PBEsol gives nitrogen in an interstitial position (N$_{\mathrm{i}}$) in zinc monoxide (q = +1, 2 unpaired spins) (remark: from a small supercell, whose images affect the defect strongly) a smallest eigenvalue of the on-site force-constant matrix of N of 1.8 eV/Å², an intermediate principal value of the onsite force-constant tensor Φ$_{ii}$ of the nitrogen atom of 10.7 eV/Å² and an on-site IFC of N (stiffest axis) of 54.4 eV/Å².